{"compound": "a Ge dangling bond (backed by three Ge) near the interface of Al2O3 on Ge(001)", "system": "0.7 Å into the Ge from interface 1, the upper (001) face of Ge against Al2O3, total charge +1, reaction: Ge-H → bare Ge + H in a nearby bond", "method": "HSE06 hybrid DFT", "remark": "one path at one site in one model; the bonds that change differ from those named; an end point may not be fully relaxed; not checked against measurements", "energy of the final state relative to the neutral passivated site alone and a hole at the valence edge of Ge [eV]": 0.73}